Compound  Case  Method  Remark  Result
amorphous SiO2 with 4.1 OH per nm²  N atom (in C16H41HfN4; bonded to 2 C and Hf; N-C 1.45 to 1.46 Å, N-Hf 2.08 Å; one of 2 alike) of reacted Hf(NEt2)4 (turned into C16H41HfN4 (with H from the slab, on O)), coverage 0.34 per nm²  HSE06 ΔSCF on r²SCAN+rVV10 geometries  not checked against measurements; one small patch, and a learned potential made the glass; the surface is metastable, as it has a lower form; other products may be lower  ΔBE(N 1s) relative to N bonded to 2 C and Hf in Hf(NEt2)4(g) -0.18 eV
bare β-Si3N4 (0001) surface  N atom (bonded to 2 C and Hf) of intact adsorbed HfCp(NMe2)3, surface concentration Γ = 0.67 nm⁻²  HSE06 ΔSCF on r²SCAN+rVV10 geometries  not checked against measurements; the surface is metastable, as it has a lower form; partly dissociated, with a bond stretched by over 18%; at best metastable, as a reacted form is lower  N 1s core-level shift (CLS) vs. N bonded to 2 C and Hf in gas-phase CpHf(NMe2)3, averaged over 3 such atoms 0.38 eV
fluorinated monoclinic HfO2(-111), with 18.3 F per nm²  N atom (bonded to 2 C and Hf; one of 3 alike) of intact adsorbed Hf(NEtMe)4, coverage 0.76 per nm²  PBEsol ΔSCF on r²SCAN+rVV10 geometries  not checked against measurements; the surface is metastable, as it has a lower form; a bond of the surface opens  N 1s BE shift with respect to N attached to 2 C and one Hf in gas-phase tetrakis(ethylmethylamino)hafnium 0.91 eV
bare Ir(111)  N atom (bonded to 2 C and Hf, and to Ir of the surface; one of 2 alike) of intact adsorbed HfCp(NMe2)3, coverage 0.98 per nm²  RPBE ΔSCF on r²SCAN+rVV10 geometries  not checked against measurements; partly dissociated, with a bond stretched by over 18%  core-level N 1s binding-energy shift (relative to N bonded to 2 C and Hf in gaseous HfCp(NMe2)3, a mean over 3 such atoms, after adding the adsorbate-free surface's work function) 0.79 eV
pseudomorphic Al0.25Ga0.75N/GaN(0001)  N atom (bonded to 4 Ga at 1.98 to 2.15 Å and 1 Al at 2.21 Å; 4.9 Å from the defect's centre; 1.4 Å into the GaN from the interface at the Ga face (0001) of GaN) at an N vacancy (charge +3; 3.5 Å into the Al0.25Ga0.75N from the interface at the Ga face (0001) of GaN) in a stack  r²SCAN ΔSCF on HSE06 geometries  atoms' shifts narrowly missed their lab check; one small model of the interface; the alloy is an ordered stand-in  N 1s core-level shift (CLS) from the mean binding energy inside the GaN in the absence of the defect 1.20 eV
Al2SiO5/GaN(0001) interface  N atom (bonded to 1 Ge at 1.81 Å and 3 Ga at 1.98 to 2.13 Å; bonded to the added Ge; 1.5 Å into the GaN from the interface at the Ga face (0001) of GaN) at a Ga dangling bond (backed by three N) with Ge in place of the Ga (charge +2; 1.3 Å into the GaN from the interface at the Ga face (0001) of GaN) in a stack  HSE06 ΔSCF  atoms' shifts narrowly missed their lab check; one small model of the interface  N 1s core-level shift (CLS) from the mean binding energy inside the GaN in the absence of the defect 2.07 eV
clean NiSi(010) (Pnma setting, b the shortest axis)  N atom (bonded to 2 C and Ta, and to Ni of the surface) of intact adsorbed Ta(NtBu)(NEt2)3, surface concentration Γ = 0.44 nm⁻²  PBEsol ΔSCF on r²SCAN+rVV10 geometries  not checked against measurements; the thin slab distorts; the surface is metastable, as it has a lower form  core-level N 1s binding-energy shift (relative to N bonded to 2 C and Ta in gaseous Ta(NtBu)(NEt2)3, after adding the adsorbate-free surface's work function) 0.41 eV
bare GaAs (110) substrate  N atom (bonded to 2 C and Zr; one of 2 alike) of intact adsorbed ZrCp(NMe2)3, surface concentration Γ = 0.74 nm⁻²  r²SCAN ΔSCF on r²SCAN+rVV10 geometries  not checked against measurements  N 1s core-level binding-energy shift relative to N bonded to 2 C and Zr in gaseous ZrCp(NMe2)3, averaged over 3 such atoms 0.06 eV; initial-state part of the N 1s shift (relative to N bonded to 2 C and Zr in gaseous ZrCp(NMe2)3, a mean over 3 such atoms) 1.28 eV; final-state (screening) part of the N 1s shift (relative to N bonded to 2 C and Zr in gaseous ZrCp(NMe2)3, a mean over 3 such atoms) -1.22 eV